First-principles data

## Heusler CuNi2Sn, r2SCAN-relaxed structure
HSE06 + Boltzmann transport with a constant relaxation time results
remark: the same calculation in r2SCAN missed its lab check on Hall coefficients for a constant mean free path; the lattice has imaginary phonons at 295 K in one or more functionals
ordinary weak-field Hall coefficient at 295 K (negative if electron-like): 0.186 ×10⁻¹⁰ m³/C

## gas-phase dissociative electron attachment e⁻ + BHMeCl → BMeCl⁻ + H
CCSD(T)//ωB97X-D3(BJ) results
remark: not checked against measurements
thermochemical threshold energy at 0 K: 3.73 eV

## pristine Cu(111), reaction [C4H10N]* + HfCl4 → Cl* + [C4H10N]HfCl3 at a full inhibitor layer of butylamine (bound by BuNH2 → C4H10N* + ½ H2; 6.1 per nm²), less one molecule per cell,, 1.48 nm² slab cell, gas phase at 10 Pa
transition-state theory on rev-vdW-DF2//r²SCAN+rVV10 results
remark: not checked against measurements; from a constrained structure, not a true saddle; the top may be a constrained point on the way into the layer; with estimated vibrations
Arrhenius activation energy of the reaction from the adsorbed state (250 °C): 1.00 eV
log10 of the rate constant of the reaction from the adsorbed state in s⁻¹ (250 °C): 3.1
log10 of the reverse rate constant in s⁻¹ (250 °C): -1.4
log10 of the reaction probability per collision (250 °C): -10.4

## antiparallel bilayer of MoSe2 in AbA CbC stacking, site order: bottom to top, uppercase = anion
rev-vdW-DF2 results
remark: not checked against measurements
valence band maximum relative to the vacuum above: -5.401 eV
conduction band minimum relative to the vacuum above: -4.151 eV

## amorphous GaZnO_x (Ga/Zn = 1/1), O atom (bonded to 1 Ga and 2 Zn at 1.85 to 2.04 Å), pristine structure from quench run 2
LAK on r²SCAN geometries results
remark: such values missed their lab check; a learned potential made the glass
quadrupole coupling C_Q of ¹⁷O: 4.06 MHz

## the reaction Ta(Cp)* → Ta* + (Cp)* on N-terminated ε-TaN(10-11)
harmonic transition-state theory on rev-vdW-DF2 results
remark: this method missed its lab check on barriers; the saddle has no imaginary mode on a rigid slab
log10 of the forward rate constant in s⁻¹ (200 °C): -19.3
log10 of the forward rate constant in s⁻¹ (300 °C): -13.8
log10 of the forward rate constant in s⁻¹ (400 °C): -10.0
log10 of the backward rate constant in s⁻¹ (300 °C, per site at unit coverages): -1.9

## α-Al2O3, carbon–vacancy complex (C_Al–V_Al), q = -1, S = 1/2, approximately C1 symmetry
DD-PBE0 on HSE06 geometries results
net spin on all the Al atoms: -0.01 electrons
net spin on all the C atoms: 0.00 electrons
net spin on all the O atoms: 1.01 electrons

## diffusion of the Al vacancy along the coincidence interface of Al3Sc(111) with Ti-terminated TiN(111), lattices matched 1:4 by surface cells, in-plane rotation 0°, TiN lattice strained to fit by -3.4% and -3.4%
r2SCAN meta-GGA results
remark: this method missed its lab check; an idealized interface
migration barrier (along [10-1]): 1.13 eV
migration barrier (along [-12-1]): 1.13 eV
migration barrier in the easiest direction minus the bulk's: 0.08 eV
migration barrier in the easiest direction minus the bulk's, plus the segregation energy: 0.22 eV

## β-Si3N4(0001) (6.0 NH2/nm², 6.0 NH/nm²), N atom (in BCl2H5HfN3; bonded to H, B and Hf; donating an H bond to N) of the adsorbed product of the step Hf-N-H* + BCl3 → Hf-N-BCl2* + HCl (earlier: HfCl4 binds at N-H and loses Cl as HCl, then NH3 replaces the grafted group's Cl with NH2, releasing HCl (three times)), θ = 0.67 nm⁻²
HSE06 ΔSCF on r²SCAN+rVV10 geometries results
remark: not checked against measurements; the product may have lower forms
core-level N 1s binding-energy shift (relative to N bonded to 3 H in gaseous NH3): -5.50 eV

## SiH2I2 on 2×1-reconstructed Si0.5Ge0.5(100) with both atoms of each dimer capped by one H, molecular adsorption, coverage 0.82 nm⁻²
r²SCAN+rVV10 results
remark: not checked against measurements; one random arrangement of the alloy
adsorption energy (negative if bound): -0.40 eV

## face-centered cubic Rh, germanium–vacancy complex (Ge_Rh–V_Rh), most stable configuration on the diffusion path
r2SCAN meta-GGA results
remark: the same calculation in PBEsol missed its lab check
lowest principal value of the elastic dipole (positive if it expands the crystal): -8.4 eV
middle principal value of the elastic dipole (positive if it expands the crystal): -8.0 eV
highest principal value of the elastic dipole (positive if it expands the crystal): -7.6 eV

## anatase O2Ti (I41/amd, tetragonal), iron substituting for titanium, charge 0, spin 2, about D2d symmetry, nucleus: O with 2 Ti at 1.91 to 1.95 Å and 1 Fe at 1.96 Å, 1.96 Å from the atom with the most spin, mean of 4 alike
PBEsol on HSE06 geometries results
isotropic ¹⁷O hyperfine coupling a: -13.1 MHz
axial ¹⁷O hyperfine coupling b (A∥ = a + 2b): -1.18 MHz
quadrupole coupling eQVzz/h of ¹⁷O: -2.59 MHz
net spin on the atom (in its Voronoi cell): 0.098 electrons

## a shorted capacitor of wurtzite Ga0.67Sc0.33N (0001) between N-ended TiN(111) electrodes, 8 cation planes thick, ordered alloy with zigzag chains of the rarer cation, rock-salt TiN strained to fit the film, abrupt single-domain model, at the interface that the polarization points toward
r²SCAN+rVV10 results
remark: not checked against measurements
distance from the film's outermost cations to the electrode's first plane: 1.98 Å
buckling of the electrode's first plane: 0.02 Å
Bader charge of the nearer half of the electrode: -4.90 e/nm²
mean Bader charge of the film's outermost N: -1.63 e
greatest height of the film's N beyond its outermost cations: -0.62 Å

## OH-terminated α-quartz SiO2(0001) with 9.7 OH nm⁻² as geminal silanols, surface O atom (bonded to Si, and to Hf of the adsorbate; accepting an H bond from O; 0.3 Å above the adsorbate-free surface's top heavy atom) beside reacted Hf(NEtMe)4 (turned into C12H33HfN4 (with H from the slab, on O)), θ = 0.70 nm⁻²
HSE06 ΔSCF on r²SCAN+rVV10 geometries results
remark: its lab check passed, but had no case like this; other products may be lower
core-level O 1s binding energy (from the vacuum level of the adsorbate-free surface, calibrated to one measured line): 536.14 eV
core-level O 1s binding-energy shift (relative to the substrate's own line): -1.85 eV

## C2H6 adsorbed on a free monolayer of MoS2, coverage 0.72 per nm², intact
r²SCAN+rVV10 results
shortest nonbonded distance from adsorbate H to surface S: 3.00 Å
largest change in C-H bond length on adsorption: 0.002 Å
largest change in C-C bond length on adsorption: -0.001 Å

## GaN (wurtzite), Zn content 8.33% and Ge content 8.33% of cation sites, unstressed, disorder represented by a single Ga40Zn4Ge4N48 quasirandom cell
r²SCAN+rVV10 results
effective coordination number of Ga: 3.9
mean bond length of Ga: 1.941 Å
effective coordination number of Zn: 4.0
mean bond length of Zn: 2.014 Å
effective coordination number of Ge: 4.0
mean bond length of Ge: 1.882 Å

## F-transfer step from adsorbed AlHF2 to the Ru(0001) surface, AlHF2* → AlHF* + F*
harmonic transition-state theory on optB88-vdW//rev-vdW-DF2 results
remark: the same calculation in rev-vdW-DF2 missed its lab check on barriers
log10 of the forward rate constant in s⁻¹ (200 °C): 2.4
log10 of the forward rate constant in s⁻¹ (300 °C): 4.3
log10 of the forward rate constant in s⁻¹ (400 °C): 5.6
log10 of the backward rate constant in s⁻¹ (300 °C, per site at unit coverages): 11.5
log10 of the reaction probability per collision from the gas (300 °C): 0.0

## Ge(100)-2×1:H, with a single H on every dimer atom, reaction Ge-H* + SiH3Cl → Ge-SiH2Cl* + H2, 1.28 nm² supercell
r²SCAN+rVV10 results
H-H distance at the transition state (a bond that the reaction forms): 1.06 Å
Si-Ge distance at the transition state (a bond that the reaction forms): 2.58 Å
Ge-H distance at the transition state (a bond that the reaction breaks): 1.91 Å
Si-H distance at the transition state (a bond that the reaction breaks): 1.63 Å
lower bound on the transition state's imaginary frequency: 963 cm-1

## amorphous In-Ga-Zn oxide (In:Ga:Zn = 3:2:1), O atom (bonded to 1 In, 1 Ga and 2 Zn; 2.38 Å from the defect) at interstitial H (charge -1; as H on metal; nearest metals Zn at 1.8 Å, In at 1.9 Å, Ga at 2.9 Å, Zn at 3.1 Å and In at 3.1 Å)
r2SCAN meta-GGA results
remark: such values missed their lab check; a learned potential made the glass; usually not the lowest form at this charge
quadrupole coupling C_Q of ¹⁷O: -2.99 MHz
field-gradient asymmetry η: 0.49

## the reaction TiBr2* + H* → TiBr* + HBr* on Si-terminated TiSi(210) (axes b < c < a)
harmonic transition-state theory on rev-vdW-DF2 results
remark: this method missed its lab check on barriers; the saddle is mainly another motion than the bond's breaking
log10 of the forward rate constant in s⁻¹ (200 °C, per site at unit coverages): -13.1
log10 of the forward rate constant in s⁻¹ (300 °C, per site at unit coverages): -8.2
log10 of the forward rate constant in s⁻¹ (400 °C, per site at unit coverages): -4.8
log10 of the backward rate constant in s⁻¹ (300 °C, per site at unit coverages): 11.2

## isolated neutral Fe–Se diatomic system, lowest electronic state found, classical scattering, repulsive part of the potential, vs. center-of-mass energy
scalar-relativistic Hartree-Fock results
remark: not checked against measurements
momentum-transfer cross section (at 100 eV): 3.81 Å²
momentum-transfer cross section (at 300 eV): 2.35 Å²
momentum-transfer cross section (at 1000 eV): 1.25 Å²
momentum-transfer cross section (at 3000 eV): 0.621 Å²

## cubic BN, hydrogen substituting for nitrogen, 1×10²⁰ cm⁻³ of defects in the +2 charge state, neglecting phonon-carrier scattering
r²SCAN + T-matrix and Boltzmann transport results
remark: this method missed its lab check on dopants that give free carriers; the defect's scattering is probably a little low
reduction of the lattice thermal conductivity at 300 K: 57 %
added thermal resistivity at 300 K: 1.6 m K/kW

## amorphous In-Zn oxide (In:Zn = 1:2), hydroxyl's H at interstitial H (charge +1)
LAK on r²SCAN geometries results
remark: such values missed their lab check, which had only other elements; a learned potential made the glass; some sites aren't minima in HSE06; some sites include a lasting rearrangement of the glass
size of the quadrupole coupling C_Q of ²H (mean over 8 sites): 0.216 MHz
size of the quadrupole coupling C_Q of ²H (lowest of 8 sites): 0.129 MHz
size of the quadrupole coupling C_Q of ²H (highest of 8 sites): 0.302 MHz
scatter (1σ) of the size of the quadrupole coupling C_Q of ²H (over 8 sites): 0.063 MHz

## baddeleyite-type HfO2, iron at an interstitial site, charge state +3, total spin 3/2, approximate point group Ci (-1)
r²SCAN on HSE06 geometries results
net spin on all the Fe atoms: 2.68 electrons
net spin on all the Hf atoms: -0.01 electrons
net spin on all the O atoms: 0.33 electrons